Calculated properties

MnSe8V3 in P-3m1 by r2SCAN+rVV10 (remark: doubtful: the cell and its end members may not have kept one structure) => excess enthalpy over a mechanical mixture of P-3m1 MnSe2 and P-3m1 VSe2 3.010 meV atom⁻¹
MnVSe4 in P2/m by DFT-HSE06 (remark: doubtful: it includes the strain energy of another functional's geometry) => excess enthalpy over a mechanical mixture of P-3m1 MnSe2 and P-3m1 VSe2 -10.00 meV atom⁻¹